Simulation summary

Crystal  System  Method  Remark  (-1/+1) thermodynamic transition level below the conduction band edge [eV]
chlorine incorporated in place of oxygen in a low-density amorphous InGaZnO₄ network (mass density 4.75 g/cm³)  O site, defect-free cell: d(O–Ga) = 1.88 Å, d(O–Zn) = 2.01 Å, d(O–In) = 2.26, 2.45 Å  DD-PBE0  a learned potential made the glass; not checked against measurements; one site in one model  0.62